Calculated properties

[r2SCAN meta-GGA] HfO2 (space group P21/c), baddeleyite structure, axes a < b < c, β = 100°, in tension along [001], other stresses relaxed: strain energy (at 7.8% tensile strain) = 50.9 meV/atom
[HSE06 on r2SCAN geometries] amorphous-phase In2O3, O atom (bonded to 3 In; 2.04 Å from the defect) at interstitial H (charge +1; as a hydroxyl; nearest metals In at 2.6 Å, In at 2.6 Å, In at 2.6 Å, In at 3.1 Å and In at 3.5 Å) (remark: such values missed their lab check; a learned potential made the glass): quadrupole coupling C_Q of ¹⁷O = 5.21 MHz
[rev-vdW-DF2] cyclo[CCHCHCHCH]* -> cyclo[CCCHCHCH]* + H* on Al-terminated Al3Ta(110): C-H distance in the transition state (breaking bond) = 1.69 Å, magnitude of the transition state's imaginary frequency (rigid slab) = 705 cm-1, net Bader charge on the adsorbate in the transition state = -2.43 e, zero-point correction to the forward barrier = -0.19 eV
[HSE06-D3//r2SCAN+rVV10] N2O adsorbed on germanium (100)-(2×1) terminated with one H per dimer atom, coverage 0.78 per nm², intact (remark: not checked against measurements): adsorption energy (negative if bound) = -0.20 eV